First-principles data

formula; symmetry; theory; remark; ΔEf [eV/atom]; experiment
Cs₃PO₂S₂; Imm2, orthorhombic; r²SCAN; -; -1.77; -
Ag₂TeI₆; R3̄, rhombohedral; LDA; -; -0.48; -
manganese boride Mn₅B₃; I4/mcm, tetragonal; r²SCAN; -; -0.33; -
calcium lead selenide Ca₃PbSe₄; P4/mmm, tetragonal; vdW-DF-cx; -; -1.80; -
lanthanum scandium rhodium telluride LaScRh₂Te₂; P4̄m2, tetragonal; PET-OMat-S (machine-learned potential); -; -1.06; -
cubic WSnO₄; -; r²SCAN; -; -1.99; WSnO4 (phase not stated): formation enthalpy -1163 kJ/mol (298 K)
Lu₂SeO₅; Aem2, orthorhombic; r²SCAN+D3(BJ); -; -2.76; -
intermetallic MnFe₅Pt₂; I4/mmm, tetragonal; LAK; doubtful: it includes the strain energy of another functional's geometry; -0.15; -
SnTi₃C₂Se₂; P3m1, trigonal; RPA@r²SCAN; -; -0.69; -
C₈H₆Br₂N₂; Pca2₁, orthorhombic; r²SCAN+rVV10; doubtful: it includes the strain energy of another functional's geometry; -0.09; -
cesium lithium zirconium fluoride CsLiZrF₆; P3̄1c, trigonal; PET-MAD-S 1.6+D3(BJ) (machine-learned potential); -; -3.69; -
ordered Hg₀.₅Mg₀.₅Se₀.₅Te₀.₅; Pmn2₁, orthorhombic; r²SCAN; -; -0.76; -
Zr₂MnIr₂RuAl₂; P4̄m2, tetragonal; PBEsol; -; -0.71; -
bismuth lanthanum gallium oxide Bi₂LaGaO₆; R3, rhombohedral; HSE06; -; -1.86; -
beryllium silver fluoride BeAg₂F₄; I4̄2m, tetragonal; optB88-vdW; doubtful: it includes the strain energy of another functional's geometry; -2.08; -
PdSnF6; R-3m; HSE06; -; -1.67; -
Sr₂CdGeN; P2₁/m, monoclinic; vdW-DF2; -; -0.57; -
YMgAsO; P4/nmm, tetragonal; r²SCAN; -; -2.22; -
C10H8BI2N2; P-1; BEEF-vdW; -; -0.12; -
ordered Nb₃Ga₀.₅Al₀.₅; P6̄m2, hexagonal; MACE-MPA-0 (machine-learned potential); -; -0.13; -
intermetallic RhCo₄Ga₅; P4/mmm, tetragonal; PBEsol; -; -0.40; -
intermetallic NbAg₃; Fm3̄m, cubic; PBEsol; -; 0.32; -
intermetallic Fe₂CoPd; I4/mmm, tetragonal; r²SCAN; doubtful: it includes the strain energy of another functional's geometry; 0.00; -
LaCu3P2; P-3m1; LAK; doubtful: it includes the strain energy of another functional's geometry; -0.64; -